Simulation summary

intermetallic SrMgGa3(0 0 1) surface [I-4m2], terminated by half a layer of Sr over Ga
functional: DFT (r2SCAN)
surface energy σ: 1.05 J/m²

Zr2Nb2C3 [C2/m], (100) surface, ending in half a plane of C over Zr
functional: DFT (r2SCAN)
surface energy σ: 2.94 J/m²

calcium selenate(1 1 0) surface [Cmce], terminated by O over O and CaSe
functional: DFT (r2SCAN)
surface energy σ: 0.49 J/m²

barium zirconium oxide (Ba4ZrO6) [R-3c], (01-12) surface, terminated by half a layer of Ba over O
functional: DFT (r2SCAN)
surface energy σ: 0.84 J/m²